Simulation summary

1. Ir₃S₈ (iridium sulfide) (R3̄): r2SCAN+rVV10 largest site-resolved magnetic moment 0.21 Bohr magnetons, magnetisation μ_0M 0.00 T, energy change from FM to the most stable non-FM ordering -17 meV per magnetic atom
2. KZnP (potassium zinc phosphide) (P6₃/mmc): HSE06 with spin-orbit coupling where it matters, at 300 K electron density-of-states effective mass (HSE06) 0.21 mₑ